Bi3FeO7 in P21 (at 600 K) was studied in r²SCAN+U, where its phonon frequency below which 50% of the heat is carried equals 35 cm^-1 and its phonon frequency below which 90% of the heat is carried equals 164 cm^-1.

Within r2SCAN, Ba2IrO4 in P4/mmm, tetragonal is found to have a NN Ir–O separation of 1.91 Å and a NN Ba–O separation of 2.82 Å.

FePO4·H2O in C2/c (at 300 K) was studied in r²SCAN+U, where its Λ_median of heat-carrying phonons equals 23 nm, its median phonon group velocity (heat-carrying modes) equals 3.3 km s⁻¹ and its thermal-conductivity-weighted median phonon lifetime equals 6.6 ps.

Within r²SCAN+rVV10 and r²SCAN, MgTe (magnesium telluride) in P42/mnm, tetragonal is found to have an averaged LO-phonon energy E_LO of 35 meV.

Na2MoO4 in Fddd was studied in r2SCAN, where its maximum phonon wavenumber equals 922 cm^-1, its average phonon frequency equals 327 cm^-1, its Debye temperature Θ_D based on the mean phonon frequency ⟨ω⟩ equals 627 K, its largest phonon DOS gap equals 429 cm^-1, its ZPVE equals 60.8 meV/atom and its specific heat at constant volume at 298 K equals 0.669 J/(g K).

Within r2SCAN, Al4SnS7 in Pmn21, orthorhombic (at 600 kelvin) is found to have a Λ_median of heat-carrying phonons of 46 nm, a median phonon group velocity (heat-carrying modes) of 2.2 km s⁻¹ and a thermal-conductivity-weighted median phonon lifetime of 17 ps.

Within r²SCAN + spin-orbit coupling, n-type carriers in magnesite (magnesium carbonate) in R-3c, rhombohedral is found to have a Seebeck coefficient at room temperature and a carrier concentration of 1e+18 cm⁻³ of -581 μV K⁻¹, a Seebeck coefficient at room temperature and a carrier concentration of 1e+19 cm⁻³ of -383 μV K⁻¹, a Seebeck coefficient at room temperature and a carrier concentration of 1e+20 cm⁻³ of -194 μV K⁻¹ and a Seebeck coefficient at room temperature and a carrier concentration of 1e+21 cm⁻³ of -61 μV K⁻¹.

half-Heusler HfIrSb (at 600 kelvin) was studied in r2SCAN, where its Λ_median of heat-carrying phonons equals 25 nm, its median phonon group velocity (heat-carrying modes) equals 2.2 km s⁻¹ and its thermal-conductivity-weighted median phonon lifetime equals 11 ps.